Computed values

When Zn at the Sn position in cassiterite (SnO$_2$) is calculated with r2SCAN, the shortest Zn–O bond length, q = +1 is 1.91 Å, the Δr(Zn) from the lattice site, q = +1 is 0.33 Å, the shortest Zn–O bond length, q = -1 is 2.00 Å and the Δr(Zn) from the lattice site, q = -1 is 0.00 Å.
We ran HSE06 on Zn on Y's site in rhombohedral YOF (R-3m) (remark: this charge state isn't settled) and found that its shortest Zn–O bond length, q = +3 is 1.93 Å, its Δr(Zn) from the lattice site, q = +3 is 0.71 Å, its shortest Zn–O bond length, q = +2 is 2.01 Å, its Δr(Zn) from the lattice site, q = +2 is 0.65 Å, its shortest Zn–O bond length, q = +1 is 2.00 Å and its Δr(Zn) from the lattice site, q = +1 is 0.49 Å.
When Zn at the Ti position in anatase TiO$_2$ is calculated with HSE06 (remark: this charge state isn't settled), the shortest Zn–O bond length, q = +4 is 1.87 Å, the Δr(Zn) from the lattice site, q = +4 is 0.38 Å, the shortest Zn–O bond length, q = +3 is 1.89 Å, the Δr(Zn) from the lattice site, q = +3 is 0.31 Å, the shortest Zn–O bond length, q = +1 is 1.87 Å and the Δr(Zn) from the lattice site, q = +1 is 0.58 Å.
We ran r2SCAN on Zn at the Hf position in zircon-type HfSiO$_4$ and found that its shortest Zn–O bond length, q = 0 is 2.00 Å, its Δr(Zn) from the lattice site, q = 0 is 0.33 Å, its shortest Zn–O bond length, q = -1 is 2.06 Å, its Δr(Zn) from the lattice site, q = -1 is 0.16 Å, its shortest Zn–O bond length, q = -2 is 2.12 Å and its Δr(Zn) from the lattice site, q = -2 is 0.00 Å.